Computed values

YbBiGeO5 in Pbca / r2SCAN / electrons per atom (filled shells, Bi 6p): 1.4 / band centre from the valence band top (filled shells, Bi 6p): -3.35 eV / electrons per atom (filled shells, Ge 4s): 0.5 / band centre from the valence band top (filled shells, Ge 4s): -6.90 eV / electrons per atom (filled shells, Ge 4p): 1.0 / band centre from the valence band top (filled shells, Ge 4p): -4.09 eV
Ge2O3 in R-3 / r2SCAN+rVV10 / electrons per atom (filled shells, Ge 4s): 1.1 / band centre from the valence band top (filled shells, Ge 4s): -6.33 eV / electrons per atom (filled shells, Ge 4p): 1.1 / band centre from the valence band top (filled shells, Ge 4p): -4.76 eV / electrons per atom (filled shells, O 2p): 5.0 / band centre from the valence band top (filled shells, O 2p): -4.47 eV
Mg5Ag2 in Ibam / r2SCAN / electrons per atom (filled shells, Ag 4d): 9.9 / band centre from the Fermi level (filled shells, Ag 4d): -5.43 eV
Ba5Hf2N6 in P-1 / r2SCAN / electrons per atom (filled shells, Ba 5p): 5.9 / band centre from the valence band top (filled shells, Ba 5p): -12.28 eV / electrons per atom (filled shells, Hf 5d): 2.5 / band centre from the valence band top (filled shells, Hf 5d): -1.78 eV / electrons per atom (filled shells, N 2p): 4.5 / band centre from the valence band top (filled shells, N 2p): -1.14 eV